A surface Ru atom (bonded to 6 Al and 4 Ru, and to I of the adsorbate; 0.1 Å above the adsorbate-free surface's top heavy atom; one of 2 alike) beside intact adsorbed HI on clean (110)-oriented RuAl surface (coverage 1.00 per nm²) was studied in PBEsol ΔSCF on r2SCAN+rVV10 geometries (remark: its lab check passed, but had no case like this; at best metastable, as a reacted form is lower), where its Ru 3d5/2 chemical shift referenced to the substrate's own Ru 3d5/2 line equals -0.02 eV.
A Ru atom (bonded to 10 C) of intact adsorbed (benzene)(1,3-cyclohexadiene)ruthenium on Ru(0001)-(2×2) with 0.25 ML of O in hcp sites (coverage 0.99 per nm²) was studied in r2SCAN ΔSCF on r2SCAN+rVV10 geometries (remark: not checked against measurements; less sure for a transition metal in a compound), where its core-level Ru 3d5/2 binding-energy shift (relative to Ru bonded to 10 C in gaseous Ru(C6H6)(chd), after adding the adsorbate-free surface's work function) equals -0.18 eV, its initial-state part of the Ru 3d5/2 shift (relative to Ru bonded to 10 C in gaseous Ru(C6H6)(chd), after adding the adsorbate-free surface's work function) equals 1.52 eV and its final-state (screening) part of the Ru 3d5/2 shift (relative to Ru bonded to 10 C in gaseous Ru(C6H6)(chd), after adding the adsorbate-free surface's work function) equals -1.70 eV.